Calculations on the vanadium aluminum phosphide V6AlP (#200) with DFT (r2SCAN) yield a net spin moment of 0.2 μ_B/atom.
Calculations on the Sc-Fe-Co compound Sc8FeCo2 (#12) with DFT (r2SCAN) yield a net spin moment of 0.0 μ_B/atom.
Calculations on the scandium copper antimonide Sc2CuSb (#38) with DFT (r2SCAN) yield a net spin moment of 0.2 μ_B/atom.
Calculations on the Zr-Mn-Cu compound ZrMnCu4 (#216) with DFT (r2SCAN) yield a net spin moment of 0.7 μ_B/atom.
Calculations on the hafnium iron phosphide HfFe5P3 (#11) with DFT (r2SCAN) yield a net spin moment of 0.5 μ_B/atom.
Calculations on Sc3CuZn (Cmcm) with DFT (r2SCAN) yield a net spin moment of 0.0 μ_B/atom.
With DFT (r2SCAN), we obtain for Ag2GaSnS4 (I-4) a net spin moment of 0.1 μ_B/atom.
Calculations on the Y-Zr-Co compound Y2ZrCo (#62) with DFT (r2SCAN) yield a net spin moment of 0.1 μ_B/atom.
With r²SCAN+rVV10, we obtain for (NO2)RuF6 (#65) a net spin moment of 0.0 μ_B/atom.
Calculations on the sodium manganese titanium sulfide Na3Mn2TiS6 (#12) with DFT (r2SCAN) yield a net spin moment of 0.0 μ_B/atom.
Calculations on the sodium thallium tungsten chloride NaTlWCl6 (#163) with r²SCAN+U+rVV10 yield a net spin moment of 0.0 μ_B/atom.
Calculations on the cerium titanium vanadium oxide CeTiV2O6 (#1) with r²SCAN+U yield a net spin moment of 0.0 μ_B/atom.